Computed values

compound & space group & system & method & remark & A$_{iso}$(¹¹⁵In) [MHz] & anisotropic ¹¹⁵In hyperfine interaction constant b (A∥ = a + 2b) [MHz] \\
\hline
InGaZnO4 & P2/m & vacancy of In, Ga and Zn ordered in rows, charge -2, spin 1/2, on the In site with 6 O at a mean 2.19 Å, about Cs symmetry, nucleus: In with 6 O at 2.13 to 2.23 Å, 5.07 Å from the atom with the most spin, mean of 2 alike & HSE06 & the isotropic part lacks core polarization & -6.29 & 0.24 \\